| Crystal | Symmetry | Case | Method | Reflectance R at λ = 589 nm [%] | Refractive index at a wavelength of 589 nm | Extinction coefficient κ (λ = 589 nm) | Refractive index at a wavelength of 193 nm | Extinction coefficient κ (λ = 193 nm) |
|---|---|---|---|---|---|---|---|---|
| Pd5PbAs | P4/mmm | -0.8% biaxial strain in the (001) plane | r²SCAN | 63.82 | 2.820 | 4.072 | 1.535 | 1.744 |